DFT results

| Compound | Symmetry | Case | Theory | Remark | Result |
|---|---|---|---|---|---|
| Ba$_{2}$Ir$_{3}$O$_{9}$ | I23 | P$_{\mathrm{O}}$ (site 2 of 2), 1 out of 18 | mBEEF | - | density of states within about 0.4 eV of the Fermi level 0.471 states/eV per atom |
| YZr2Zn9 | C2/m | Na substituting for Zr, 1 in 6 | HSE06 | - | density of states within about 0.4 eV of the Fermi level 0.455 states/eV per atom |
| InAlAsSb | Pmn2$_{1}$ | neutral Va$_{\mathrm{As}}$, vs. pure elements, 32 atoms/cell | HSE06 | doubtful: it includes the strain energy of another functional's geometry | defect formation energy 3.28 eV |
| Ag4Hg3Sn2Se9 | P1 | Au substituting for Hg (site 1 of 3), 1 in 6 | SOGGA | doubtful: it includes the strain energy of another functional's geometry | substitution energy 0.82 eV |
| GaGeSb | R-3m | - | SevenNet-l3i5 (machine-learned potential) | without LO-TO splitting | top optical phonon 217 cm⁻¹ |
| Ba$_{2}$Pd$_{4}$As$_{3}$Bi | C222 | - | r2SCAN | - | lattice constant a 6.497 Å; lattice constant b 6.503 Å; lattice constant c 10.59 Å |
| Al3 As5 Ga1 In1 | Cm, No. 8 | - | PBEsol | without LO-TO splitting | top optical phonon 359 cm⁻¹ |
| Cs3Rb3Bi2 | P3m1 | (11-20) surface, 9.7 Å film | PBEsol | doubtful | work function 2.42 eV |
| In3SbTe2 | P-3m1 | P substituting for Te, 1 in 8 | PBEsol | - | density of states within about 0.4 eV of the Fermi level 0.353 states/eV per atom |
| SnZrBr$_{6}$ | R$\bar{3}$ | (11$\bar{2}$0) surface plane, film thickness 17.1 Å | rMS-RPBEl | - | electron affinity 4.71 eV |
| thallic phosphate | Cmcm | Sn$_{\mathrm{Tl}}$, 1 out of 6 | SevenNet-l3i5 (machine-learned potential) | - | substitution energy -2.69 eV |
| Ti$_{2}$TaW$_{3}$N$_{6}$ | Pmm2 | neutral Va$_{\mathrm{N}}$ (next to 2 Ti and 4 W), vs. pure elements, 24 atoms/cell | PBEsol | - | defect formation energy 3.62 eV |
| Ti$_{4}$TaAl$_{5}$ | P2/m | neutral Ti$_{\mathrm{Al}}$ (site 1 of 3), vs. pure elements, 30 atoms/cell | MACE-MPA-0 (machine-learned potential) | - | defect formation energy 0.84 eV |
| Hf2TiGe2 | P4/mbm | neutral C interstitial, 30-atom cell, from the pure elements | vdW-DF3-opt1 | doubtful: it includes the strain energy of another functional's geometry | defect formation energy -1.64 eV |
| orthorhombic SrCuO$_{2}$ | - | Rb$_{\mathrm{Sr}}$, 1 out of 8 | r2SCAN | - | substitution energy 3.41 eV |
| Mo1 O8 Ti1 V2(010) surface | Cmm2, No. 35 | slab thickness = 9.9 Å | r2SCAN | - | theoretical band gap 0.00 eV |